rev-vdW-DF2 gives the reaction TiI₄* → TiI₃* + I* on Al-terminated Al₃Ti(110) precovered with 7.1 CH₃ per nm² (1.4 nm² cell) (remark: this method missed its lab check on clean surfaces' barriers; the layer has a lower arrangement that the search missed; the layer rearranges into a lower form than its reference; the search may have missed a lower arrangement of the layer; the layer is metastable; it binds differently on the clean surface) a TS energy shift, covered minus clean surface, gas-referenced of 3.98 eV.
RPBE//rev-vdW-DF2 predicts that Ni(CH₂CHCH₂)₂(ad) → Ni(CH₂CHCH₂)(CH₂CHCH)(ad) + H(ad) on Ni/Si-terminated NiSi(111) precovered with 5.2 × 10¹⁴ Cl atoms/cm² (1.16 nm² cell) (remark: the barrier may be too high, as the path starts above the reactants' lowest state; the layer rearranges into a higher form than its reference, and a lower one may exist; the search may have missed a lower arrangement of the layer; it binds differently on the clean surface) has a TS energy shift, covered minus clean surface, gas-referenced of 2.44 eV.
rev-vdW-DF2 gives the reaction (CH3)2NNH2* → CH3N(CH2)NH2* + H* on Mo(110) precovered with 1.1 PhMe per nm² (1.75 nm² cell) (remark: this method missed its lab check on clean surfaces' barriers; the clean surface's cell may differ in width) a TS energy shift, covered minus clean surface, gas-referenced of 0.19 eV.
optB88-vdW//rev-vdW-DF2 gives the surface reaction N₂O* → NO* + N* on the (111) face of rhodium at an initial methylcyclopentadienyl (MeCp) coverage of 1.9 nm⁻² (1.57 nm² cell) (remark: the same calculation in rev-vdW-DF2 missed its lab check on clean surfaces' barriers; the clean surface's cell may differ in width) a TS energy shift, covered minus clean surface, gas-referenced of -0.13 eV.